DFT results

compound & system & method & remark & result \\
\hline
hafnon (hafnium orthosilicate) & complex formed by N substituting for O and P substituting for Si, charge state -2 & r2SCAN & such values missed their lab check, which had only other elements; the frozen core may make Hf's shifts 10 to 20% too large & initial-state shift in Hf 4f core-electron binding energy (ΔCEBE) from its perfect-crystal value, for a single atom 2.7 Å from the defect center -1.43 eV; initial-state shift in Hf 4f core-electron binding energy (ΔCEBE) from its perfect-crystal value, for a single atom 2.9 Å from the defect center -1.03 eV; initial-state shift in Hf 4f core-electron binding energy (ΔCEBE) from its perfect-crystal value, for a single atom 3.4 Å from the defect center -0.58 eV; initial-state shift in Hf 4f core-electron binding energy (ΔCEBE) from its perfect-crystal value, for a single atom 4.1 Å from the defect center -1.38 eV \\
diamond(111), with one H on each top C atom & Zn atom (in C2H5Zn; bonded to C, and to C of the surface) of the adsorbed product of the step C-H* + ZnEt2 → C-ZnEt* + C2H6, coverage 1.14 per nm² & r2SCAN on r2SCAN+rVV10 geometries & the product may have lower forms & net Bader charge of the zinc atom in the ground state 0.74 e; Zn Bader charge (core-hole state, incl. hole charge) 1.22 e; number of electrons gained by the adsorbate on core-hole formation from Bader analysis, which overestimates the charge transfer 0.32 \\
otherwise H-passivated Ge(001)-2×1 surface & reaction BCl2* + H* → BCl* + HCl(g) (elimination from an adsorbed fragment; the group's Cl leaves with the other site's H, and its B atom bonds to that site) at the two atoms of one dimer (Ge-BCl2 and Ge-H), cell cross-section 2.56 nm² parallel to the surface & rev-vdW-DF2//r2SCAN+rVV10 & not checked against measurements; other bonds change too & reaction energy to the separated products 2.06 eV; ΔE(ads. products), pre-desorption reaction energy 1.84 eV; ΔE$_{des}$ of the gaseous product 0.22 eV \\
pristine tantalum (110) substrate & Cl atom (bonded to 3 Ta of the surface; one of 3 alike) of reacted SiCl4 (split into ClSi (on Ta) and 3 × Cl (on Ta)), at a coverage of 0.81/nm² & PBEsol ΔSCF on r2SCAN+rVV10 geometries & its lab check passed, but had no case like this; other products may be lower & Cl 2p3/2 core-level binding energy relative to E$_{F}$ (calibrated against one experimental peak) 199.69 eV \\
ligand substitution [VO(H$_{2}$O)$_{5}$]²⁺ + H$_{2}$PO$_{4}$⁻ ⇄ [VO(H$_{2}$PO$_{4}$)(H$_{2}$O)$_{4}$]⁺ + H$_{2}$O in aqueous medium & ligand, in any protonation state: phosphate & r2SCAN-D4/SMD//B3LYP-D4 with 12 explicit outer waters & the same calculation in ωB97M-V/SMD missed its lab check; the method's mean absolute error on like measurements is 2.9 log units; a structure keeps a stray imaginary mode & log10 of the complex formation constant at 25 °C 1.9 \\
m-hafnia & complex formed by N substituting for O and a missing O atom, O sites: CN = 3 to Hf, d$_{avg}$ = 2.08 Å, and CN = 3 to Hf, d$_{avg}$ = 2.08 Å, M = 0 μB (q = +3), 1 μB (q = +2), metastable at q = +3 & DD-r2SCAN & a lower electronic state was found; one charge is never the lowest (negative U); the carrier changes its orbital on the way; one vibration describes it poorly; the host also self-traps holes; such barriers missed their lab check, and real ones can be far lower & hole capture barrier E$_{b}$ (classical, CCD, initial charge state q = +2) 0.20 eV; hole capture barrier from Marcus theory (initial charge state +2) 0.20 eV \\
HfO$_{2}$:(Y,P) in the polar Pca2₁ phase, on 6.25% and 6.25% of cation sites respectively & zero external stress, one Hf$_{28}$Y$_{2}$P$_{2}$O$_{64}$ SQS supercell, one domain, index 1 for the long axis and 3 for the polar axis, pointing along P relative to fluorite & PBEsol & not checked against measurements & stiffness matrix element C11 284 GPa; stiffness matrix element C22 311 GPa; stiffness matrix element C33 327 GPa; stiffness matrix element C23 109 GPa; stiffness matrix element C13 104 GPa; stiffness matrix element C12 116 GPa \\
amorphous Ga-Zn oxide (Ga:Zn = 1:5) & O atom (of a hydroxyl; neighbours Zn at 1.98 Å (which has 4 O), Zn at 2.12 Å (4 O), Zn at 2.25 Å (3 O); H at 0.994 Å; 0.99 Å from the defect) at interstitial H (charge -1; as a hydroxyl; nearest metals Zn at 2.5 Å, Zn at 2.5 Å, Zn at 2.8 Å, Zn at 2.9 Å and Ga at 3.0 Å) & r2SCAN & not checked against measurements; a learned potential made the glass; metals trap two of the electrons, and in HSE06 such forms are almost never as stable as charge +1; includes a lasting rearrangement of the glass; without the cell's charged background, about 0.2 eV higher per unit of positive charge; with the core hole its sign may differ & initial-state O 1s binding energy relative to the average for oxygen in the defect-free film 1.14 eV; O 1s binding energy shift in the initial-state approximation, relative to the same atom without the defect 1.55 eV \\